| Compound | System | Theory | Lowest Γ-point phonon frequency excluding acoustic modes (imaginary reported as negative) [cm⁻¹] | Mean κ_lat (T = 300 K) [W/(m K)] | Direction-averaged lattice contribution to the thermal conductivity at 300 K with every element isotopically pure [W/(m K)] | observed |
|---|---|---|---|---|---|---|
| zinc blende CdS | under biaxial strain of +0.5% in the (110) plane | r²SCAN | 227.0 | 16.18 | 17.09 | unstrained CdS (P63mc): thermal conductivity = 15.9 W/(m K) (287 K) |